Simulation summary

Bi$_5$O$_5$ICl$_4$ (No. 130) was studied in r2SCAN+rVV10, where its bulk modulus B equals 37 GPa.
monoclinic HfNbO3N (P2_1, #4) was studied in r2SCAN, where its bulk modulus B equals 224 GPa.
Within r2SCAN+rVV10, As$_2$SeS$_2$ (No. 15) is found to have a bulk modulus B of 18 GPa.
Nb$_2$OF$_4$ (No. 229) was studied in r2SCAN, where its bulk modulus B equals 111 GPa.
Pb$_4$SrSe$_5$ (No. 139) was studied in r2SCAN+rVV10, where its bulk modulus B equals 53 GPa.
PdFeSe (No. 129) was studied in r2SCAN, where its bulk modulus B equals 26 GPa.
Within r2SCAN, anti-La2O3-type Mg$_3$N$_2$ is found to have a bulk modulus B of 119 GPa.
Within r2SCAN, BeGeF$_6$ (No. 148) is found to have a bulk modulus B of 62 GPa.
TlLa2NbMo2O12 (P-1) was studied in r2SCAN, where its bulk modulus B equals 52 GPa.
Within r2SCAN, Al$_6$Yb$_2$SrBa$_6$O$_{18}$ (No. 58) is found to have a bulk modulus B of 100 GPa.
Within r2SCAN, Ce$_4$CaBa$_3$P$_8$ (No. 166) is found to have a bulk modulus B of 63 GPa.
AlBe$_2$LiS$_4$ (No. 31) was studied in r2SCAN, where its bulk modulus B equals 72 GPa.